[ωB97M-V/SMD//B3LYP-D4] second transition state in the aqueous cleavage of the Si-N bond of Si(NH2)F2-NH2 (a cluster model of silicon nitride) by water, 3 further explicit waters, in pure water, associative path; at this point: H transfer: Si-N Wiberg bond order (bond to the leaving group) = 0.71, intrinsic atomic orbital charge on the central Si = 1.88 e, intrinsic atomic orbital charge on the leaving N = -1.01 e
[ωB97M-V/SMD//B3LYP-D4] the second transition state in the aqueous cleavage of the Si-N bond of Si(NH2)3-NHSi(NH2)3 (a cluster model of silicon nitride) by water, 3 further explicit waters, in pure water, associative path; at this point: 2 H transfers: Si-N Wiberg bond order (bond to the leaving group) = 0.52, intrinsic atomic orbital charge on the central Si = 1.70 e, intrinsic atomic orbital charge on the leaving N = -1.04 e
[ωB97M-V/SMD//B3LYP-D4] first intermediate in the aqueous cleavage of the Si-N bond of Si(NH2)F2-NH2 (a cluster model of silicon nitride) by water, 3 further explicit waters, in pure water, associative path; at this point: adduct: Si-N Wiberg bond order (bond to the leaving group) = 0.78, intrinsic atomic orbital charge on the central Si = 1.90 e, intrinsic atomic orbital charge on the leaving N = -1.02 e, Si-O Wiberg bond order (new bond) = 0.34
[ωB97M-V/SMD//B3LYP-D4] third transition state in the aqueous cleavage of the Si-N bond of Si(NH2)2F-NHSiH3 (a cluster model of silicon nitride) by HF with HCl, 3 further explicit waters, etchant at 1 mol/L, its parts already together, associative path; at this point: Si-O forms: Si-N Wiberg bond order (bond to the leaving group) = 0.53, intrinsic atomic orbital charge on the central Si = 1.89 e, intrinsic atomic orbital charge on the leaving N = -0.94 e, Si-O Wiberg bond order (forming bond) = 0.09
[ωB97M-V/SMD//B3LYP-D4] first intermediate formed when water, aided by H3PO4, cleaves the Si-N bond of the silicon nitride model cluster Si(NHSiH3)(NH2)2-NH2 in aqueous solution, 3 further explicit waters, etchant at 1 mol/L, associative path; at this point: adduct: Si-N Wiberg bond order (bond to the leaving group) = 0.75, intrinsic atomic orbital charge on the central Si = 1.72 e, intrinsic atomic orbital charge on the leaving N = -0.98 e, Si-O Wiberg bond order (new bond) = 0.41
[ωB97M-V/SMD//B3LYP-D4] intermediate in the aqueous cleavage of the Si-N bond of Si(NHSiH3)3-NH2 (a cluster model of silicon nitride) by HF, 3 further explicit waters, etchant at 1 mol/L, associative path; at this point: adduct: Si-N Wiberg bond order (bond to the leaving group) = 0.44, intrinsic atomic orbital charge on the central Si = 1.74 e, intrinsic atomic orbital charge on the leaving N = -0.77 e, Si-F Wiberg bond order (new bond) = 0.43
[ωB97M-V/SMD//B3LYP-D4] the third intermediate in the aqueous cleavage of the Si-N bond of Si(OH)3-NHSiH3 (a cluster model of silicon nitride) by HO2⁻ (keeping its O-O bond), 3 further explicit waters, etchant at 1 mol/L, associative path; at this point: adduct: Si-N Wiberg bond order (bond to the leaving group) = 0.34, intrinsic atomic orbital charge on the central Si = 1.81 e, intrinsic atomic orbital charge on the leaving N = -0.94 e
[ωB97M-V/SMD//B3LYP-D4] the second intermediate in the aqueous cleavage of the Si-N bond of Si(NH2)3-N(SiH3)2 (a cluster model of silicon nitride) by F⁻ with NH4⁺, 3 further explicit waters, etchant at 1 mol/L, its parts already together, associative path; at this point: adduct: Si-N Wiberg bond order (bond to the leaving group) = 0.66, intrinsic atomic orbital charge on the central Si = 1.73 e, intrinsic atomic orbital charge on the leaving N = -1.34 e, Si-O Wiberg bond order (new bond) = 0.77
[ωB97M-V/SMD//B3LYP-D4] water-solvated SiH3-NHSiH3, before any attack on the bond shown by the dash: Si-N Wiberg bond order (bond to the leaving group) = 0.82, intrinsic atomic orbital charge on the central Si = 0.95 e, intrinsic atomic orbital charge on the leaving N = -1.19 e, HOMO energy = -9.619 eV, LUMO energy (may be a diffuse state) = 1.093 eV
[ωB97M-V/SMD//B3LYP-D4] fifth intermediate in the aqueous cleavage of the Si-N bond of Si(NH2)2(OH)-NHSiH3 (a cluster model of silicon nitride) by water (helped by H2PO4⁻), 3 further explicit waters, etchant at 1 mol/L, associative path; at this point: adduct: Si-N Wiberg bond order (bond to the leaving group) = 0.79, intrinsic atomic orbital charge on the central Si = 1.78 e, intrinsic atomic orbital charge on the leaving N = -1.18 e
[ωB97M-V/SMD//B3LYP-D4] the first intermediate in the aqueous cleavage of the Si-N bond of Si(SiH3)(NH2)2-NHSiH3 (a cluster model of silicon-rich nitride) by water (helped by H3PO4), 3 further explicit waters, etchant at 1 mol/L, associative path; at this point: adduct: Si-N Wiberg bond order (bond to the leaving group) = 0.80, intrinsic atomic orbital charge on the central Si = 1.36 e, intrinsic atomic orbital charge on the leaving N = -1.17 e, Si-O Wiberg bond order (new bond) = 0.40
[ωB97M-V/SMD//B3LYP-D4] first transition state in the aqueous cleavage of the Si-N bond of Si(NH2)2F-N(SiH3)2 (a cluster model of silicon nitride) by water, 3 further explicit waters, in pure water, associative path; at this point: Si-O forms: Si-N Wiberg bond order (bond to the leaving group) = 0.73, intrinsic atomic orbital charge on the central Si = 1.82 e, intrinsic atomic orbital charge on the leaving N = -1.34 e, Si-O Wiberg bond order (forming bond) = 0.15
[ωB97M-V/SMD//B3LYP-D4] third transition state in the aqueous cleavage of the Si-N bond of Si(NH2)2F-NHSiH3 (a cluster model of silicon nitride) by acid hydrolysis with H3O⁺, 3 further explicit waters, etchant at 1 mol/L, associative path; at this point: 2 H transfers: Si-N Wiberg bond order (bond to the leaving group) = 0.78, intrinsic atomic orbital charge on the central Si = 1.82 e, intrinsic atomic orbital charge on the leaving N = -1.18 e
[ωB97M-V/SMD//B3LYP-D4] the second transition state in the aqueous cleavage of the Si-N bond of Si(OH)3-NH2 (a cluster model of silicon nitride) by HF with H3O⁺, 3 further explicit waters, etchant at 1 mol/L, its parts already together, associative path; at this point: Si-N breaks and H transfer: Si-N Wiberg bond order (bond to the leaving group) = 0.09, intrinsic atomic orbital charge on the central Si = 1.99 e, intrinsic atomic orbital charge on the leaving N = -0.86 e
[ωB97M-V/SMD//B3LYP-D4] second transition state in the aqueous cleavage of the Si-N bond of Si(NH2)2(OH)-NHSiH3 (a cluster model of silicon nitride) by acetic acid, 3 further explicit waters, etchant at 1 mol/L, associative path; at this point: H transfer: Si-N Wiberg bond order (bond to the leaving group) = 0.77, intrinsic atomic orbital charge on the central Si = 1.77 e, intrinsic atomic orbital charge on the leaving N = -1.18 e
[ωB97M-V/SMD//B3LYP-D4] the third transition state in the aqueous cleavage of the Si-N bond of Si(OH)3-NH2 (a cluster model of silicon nitride) by water (helped by H2SO4), 3 further explicit waters, etchant at 1 mol/L, its parts already together, associative path; at this point: Si-N breaks and H transfer: Si-N Wiberg bond order (bond to the leaving group) = 0.19, intrinsic atomic orbital charge on the central Si = 1.91 e, intrinsic atomic orbital charge on the leaving N = -0.82 e
[ωB97M-V/SMD//B3LYP-D4] the fourth transition state in the aqueous cleavage of the Si-N bond of Si(NH2)3-NHSiH3 (a cluster model of silicon nitride) by HF with H3O⁺, 3 further explicit waters, etchant at 1 mol/L, its parts already together, associative path; at this point: H transfer: Si-N Wiberg bond order (bond to the leaving group) = 0.55, intrinsic atomic orbital charge on the central Si = 1.78 e, intrinsic atomic orbital charge on the leaving N = -1.01 e
[ωB97M-V/SMD//B3LYP-D4] the third transition state in the aqueous cleavage of the Si-N bond of Si(NH2)2-NH in the ring Si(NH2)2NH(SiH2NH) (a cluster model of silicon nitride) by acid hydrolysis with H3O⁺, 3 further explicit waters, etchant at 1 mol/L, associative path; at this point: 2 H transfers: Si-N Wiberg bond order (bond to the leaving group) = 0.63, intrinsic atomic orbital charge on the central Si = 1.72 e, intrinsic atomic orbital charge on the leaving N = -1.22 e
[ωB97M-V/SMD//B3LYP-D4] water-solvated Si(NH2)2(OH)-N(SiH3)2, before any attack on the bond shown by the dash: Si-N Wiberg bond order (bond to the leaving group) = 0.70, intrinsic atomic orbital charge on the central Si = 1.79 e, intrinsic atomic orbital charge on the leaving N = -1.34 e, HOMO energy = -9.498 eV, LUMO energy (may be a diffuse state) = 0.801 eV
[ωB97M-V/SMD//B3LYP-D4] first transition state in the aqueous cleavage of the Si-N bond of Si(NHSiH3)2F-NHSiH3 (a cluster model of silicon nitride) by water (helped by H2PO4⁻), 3 further explicit waters, etchant at 1 mol/L, associative path; at this point: Si-O forms: Si-N Wiberg bond order (bond to the leaving group) = 0.80, intrinsic atomic orbital charge on the central Si = 1.84 e, intrinsic atomic orbital charge on the leaving N = -1.19 e, Si-O Wiberg bond order (forming bond) = 0.07
[ωB97M-V/SMD//B3LYP-D4] first transition state along the H3PO4-mediated Si–N hydrolysis pathway of an aqueous Si(NH2)3-NHSiF3 cluster representing Si3N4, 3 further explicit waters, etchant at 1 mol/L, associative path; at this point: Si-O forms: Si-N Wiberg bond order (bond to the leaving group) = 0.73, intrinsic atomic orbital charge on the central Si = 1.76 e, intrinsic atomic orbital charge on the leaving N = -1.22 e, Si-O Wiberg bond order (forming bond) = 0.13
[ωB97M-V/SMD//B3LYP-D4] the fifth transition state in the aqueous cleavage of the Si-N bond of Si(NH2)F2-NH2 (a cluster model of silicon nitride) by F⁻, 3 further explicit waters, etchant at 1 mol/L, associative path; at this point: H transfer: Si-N Wiberg bond order (bond to the leaving group) = 0.42, intrinsic atomic orbital charge on the central Si = 1.90 e, intrinsic atomic orbital charge on the leaving N = -0.75 e
[ωB97M-V/SMD//B3LYP-D4] the first transition state in the aqueous cleavage of the Si-N bond of Si(NH2)3-N(CH3)SiH3 (a cluster model of SiCN) by H3PO4, 3 further explicit waters, etchant at 1 mol/L, associative path; at this point: Si-O forms and H transfer: Si-N Wiberg bond order (bond to the leaving group) = 0.81, intrinsic atomic orbital charge on the central Si = 1.74 e, intrinsic atomic orbital charge on the leaving N = -1.02 e, Si-O Wiberg bond order (forming bond) = 0.14
[ωB97M-V/SMD//B3LYP-D4] second intermediate in the aqueous cleavage of the Si-N bond of Si(NH2)3-N(SiH3)2 (a cluster model of silicon nitride) by two HF, 3 further explicit waters, etchant at 1 mol/L, its parts already together, associative path; at this point: adduct: Si-N Wiberg bond order (bond to the leaving group) = 0.70, intrinsic atomic orbital charge on the central Si = 1.78 e, intrinsic atomic orbital charge on the leaving N = -1.34 e, Si-F Wiberg bond order (new bond) = 0.57
[ωB97M-V/SMD//B3LYP-D4] first intermediate of Si-N bond cleavage by H2F3⁻ in the silicon nitride cluster model Si(NH2)2F-NHSiH3 in aqueous solution, 3 further explicit waters, etchant at 1 mol/L, associative path; at this point: adduct: Si-N Wiberg bond order (bond to the leaving group) = 0.79, intrinsic atomic orbital charge on the central Si = 1.86 e, intrinsic atomic orbital charge on the leaving N = -1.18 e
[ωB97M-V/SMD//B3LYP-D4] eighth transition state in the aqueous cleavage of the Si-N bond of Si(NHSiH3)F2-NHSiH3 (a cluster model of silicon nitride) by water (helped by H3PO4), 3 further explicit waters, etchant at 1 mol/L, associative path; at this point: Si-N breaks: Si-N Wiberg bond order (bond to the leaving group) = 0.20, intrinsic atomic orbital charge on the central Si = 1.95 e, intrinsic atomic orbital charge on the leaving N = -0.98 e
[ωB97M-V/SMD//B3LYP-D4] fourth transition state in the aqueous cleavage of the Si-N bond of Si(NHSiH3)2F-NHSiH3 (a cluster model of silicon nitride) by HF with H3O⁺, 3 further explicit waters, etchant at 1 mol/L, its parts already together, associative path; at this point: H transfer: Si-N Wiberg bond order (bond to the leaving group) = 0.67, intrinsic atomic orbital charge on the central Si = 1.83 e, intrinsic atomic orbital charge on the leaving N = -1.20 e
[ωB97M-V/SMD//B3LYP-D4] the second transition state in the aqueous cleavage of the Si-N bond of SiF3-N(SiH3)2 (a cluster model of silicon nitride) by NH2OH (by its O), 3 further explicit waters, etchant at 1 mol/L, associative path; at this point: 2 H transfers: Si-N Wiberg bond order (bond to the leaving group) = 0.58, intrinsic atomic orbital charge on the central Si = 1.98 e, intrinsic atomic orbital charge on the leaving N = -1.21 e
[ωB97M-V/SMD//B3LYP-D4] second transition state in the aqueous cleavage of the Si-N bond of Si(OH)3-NHSiH3 (a cluster model of silicon nitride) by water (helped by H2PO4⁻), 3 further explicit waters, etchant at 1 mol/L, associative path; at this point: H transfer: Si-N Wiberg bond order (bond to the leaving group) = 0.40, intrinsic atomic orbital charge on the central Si = 1.85 e, intrinsic atomic orbital charge on the leaving N = -0.94 e
[ωB97M-V/SMD//B3LYP-D4] fourth intermediate in the aqueous cleavage of the Si-N bond of Si(NH2)2F-NHSiH3 (a cluster model of silicon nitride) by HF, 4 further explicit waters, etchant at 1 mol/L, associative path; at this point: adduct: Si-N Wiberg bond order (bond to the leaving group) = 0.47, intrinsic atomic orbital charge on the central Si = 1.85 e, intrinsic atomic orbital charge on the leaving N = -0.93 e, Si-O Wiberg bond order (new bond) = 0.61
[ωB97M-V/SMD//B3LYP-D4] the sixth transition state in the aqueous cleavage of the Si-N bond of SiF3-N(SiH3)2 (a cluster model of silicon nitride) by water (helped by F⁻), 3 further explicit waters, etchant at 1 mol/L, associative path; at this point: Si-N breaks: Si-N Wiberg bond order (bond to the leaving group) = 0.27, intrinsic atomic orbital charge on the central Si = 2.02 e, intrinsic atomic orbital charge on the leaving N = -1.13 e
[ωB97M-V/SMD//B3LYP-D4] fourth transition state in the aqueous cleavage of the Si-N bond of SiF3-N(SiH3)2 (a cluster model of silicon nitride) by water (helped by ethylenediamine), 3 further explicit waters, etchant at 1 mol/L, associative path; at this point: H transfer: Si-N Wiberg bond order (bond to the leaving group) = 0.44, intrinsic atomic orbital charge on the central Si = 1.89 e, intrinsic atomic orbital charge on the leaving N = -1.22 e